* splitting of adsorbed SiBr$_{3}$N(CH$_{3}$)$_{2}$ into adsorbed SiBr$_{2}$N(CH$_{3}$)$_{2}$ and one bromine adatom on the silicon-terminated (10$\bar{1}$1) plane of hexagonal MoSi$_{2}$: rev-vdW-DF2 (remark: the saddle is mainly another motion than the bond's breaking) breaking Si-Br bond distance at the TS 2.25 Å, magnitude of the TS imaginary frequency with the slab atoms held fixed 25 cm⁻¹, Q$_{ads}$^TS (Bader, net) -0.33 e, zero-point energy correction to the forward activation energy 0.00 eV
* SiBr$_{3}$I(ads) → SiBr$_{2}$I(ads) + Br(ads) on Si-terminated Mo$_{3}$Si(110): rev-vdW-DF2 (remark: DFT didn't follow the whole path) breaking Si-Br bond distance at the TS 2.32 Å, magnitude of the TS imaginary frequency with the slab atoms held fixed 34 cm⁻¹, Q$_{ads}$^TS (Bader, net) -0.21 e, zero-point energy correction to the forward activation energy -0.01 eV
* SiH$_{2}$Br* decomposition to SiH$_{2}$* + Br* on the Si termination of C49-TiSi$_{2}$(021) in the a < c < b cell setting: rev-vdW-DF2 breaking Si-Br bond distance at the TS 2.60 Å, magnitude of the TS imaginary frequency with the slab atoms held fixed 119 cm⁻¹, Q$_{ads}$^TS (Bader, net) -0.52 e, zero-point energy correction to the forward activation energy -0.06 eV
* SiBr$_{3}$CH$_{3}$(ads) → SiBr$_{2}$CH$_{3}$(ads) + Br(ads) on Si-terminated TaSi$_{2}$(10$\bar{1}$2): rev-vdW-DF2 breaking Si-Br bond distance at the TS 2.42 Å, magnitude of the TS imaginary frequency with the slab atoms held fixed 60 cm⁻¹, Q$_{ads}$^TS (Bader, net) -0.18 e, zero-point energy correction to the forward activation energy -0.03 eV
* elementary step SiHBr$_{2}$* + * → SiHBr* + Br* on Mo(111): rev-vdW-DF2 (remark: a reactant or product has no intact minimum; further bonds break past the saddle) breaking Si-Br bond distance at the TS 2.89 Å, magnitude of the TS imaginary frequency with the slab atoms held fixed 102 cm⁻¹, Q$_{ads}$^TS (Bader, net) -0.79 e, zero-point energy correction to the forward activation energy -0.02 eV
* SiBrCl$_{2}$(ads) → SiCl$_{2}$(ads) + Br(ads) on Si-terminated NbSi$_{2}$(10$\bar{1}$2): rev-vdW-DF2 breaking Si-Br bond distance at the TS 3.14 Å, magnitude of the TS imaginary frequency with the slab atoms held fixed 52 cm⁻¹, Q$_{ads}$^TS (Bader, net) -0.65 e, zero-point energy correction to the forward activation energy -0.01 eV
* SiBrN(CH$_{3}$)$_{2}$(a) → SiN(CH$_{3}$)$_{2}$(a) + Br(a) on the Si-terminated (112) face of the tetragonal polymorph of WSi$_{2}$: rev-vdW-DF2 breaking Si-Br bond distance at the TS 2.48 Å, magnitude of the TS imaginary frequency with the slab atoms held fixed 52 cm⁻¹, Q$_{ads}$^TS (Bader, net) -0.55 e, zero-point energy correction to the forward activation energy -0.02 eV
* the reaction SiBrN(CH3)2* → SiN(CH3)2* + Br* on Si-terminated TiSi(210) (axes b < c < a): rev-vdW-DF2 breaking Si-Br bond distance at the TS 2.92 Å, magnitude of the TS imaginary frequency with the slab atoms held fixed 69 cm⁻¹, Q$_{ads}$^TS (Bader, net) -0.69 e, zero-point energy correction to the forward activation energy -0.01 eV
* the reaction SiH2Br* → SiH2* + Br* on Si-terminated ZrSi2(021) (axes c < a < b): rev-vdW-DF2 breaking Si-Br bond distance at the TS 2.64 Å, magnitude of the TS imaginary frequency with the slab atoms held fixed 155 cm⁻¹, Q$_{ads}$^TS (Bader, net) -0.68 e, zero-point energy correction to the forward activation energy -0.05 eV